Computed values

GaBNSb (Pmm2), using the AlBNSb cell parameters by rev-vdW-DF2 -> DOS within ~0.2 eV of EF 0.270 states/eV per atom
WMo3N4 (Fmm2) by GGA-PBEsol -> DOS within ~0.2 eV of EF 0.549 states/eV per atom
TaNbN2 (P-6m2), (0001) biaxial strain, ε = -1% by revPBE -> DOS within ~0.2 eV of EF 0.183 states/eV per atom, ⟨vF⟩ 4.205 10⁵ m/s
CsTiCl3 (P63/mmc), (0001) biaxial strain, ε = -1% by vdW-DF-cx -> DOS within ~0.2 eV of EF 0.555 states/eV per atom, spin polarization ratio near the Fermi energy 88.17 %
ZnHgTe2 (P4/mmm) by GGA-PBEsol -> DOS within ~0.2 eV of EF 0.445 states/eV per atom, ⟨vF⟩ 7.845 10⁵ m/s
ZrTiSe4 (P4/mmm) by GGA-PBEsol -> DOS within ~0.2 eV of EF 0.743 states/eV per atom, spin polarization ratio near the Fermi energy 69.31 %, maximum local spin moment 0.425 Bohr magnetons
Co3NiCu2 (Cm), -1% uniaxial deformation along [010] by GGA-PBE -> DOS within ~0.2 eV of EF 1.010 states/eV per atom, spin polarization ratio near the Fermi energy -67.92 %, maximum local spin moment 1.669 Bohr magnetons, energy relative to the unstrained structure 0.798 meV atom⁻¹, longitudinal stress in uniaxial tension (+) or compression (−) -2.121 GPa
Zr2Rh (I4/mcm), (001) biaxial strain, ε = -0.75% by PBEsol+SOC -> DOS within ~0.2 eV of EF 1.320 states/eV per atom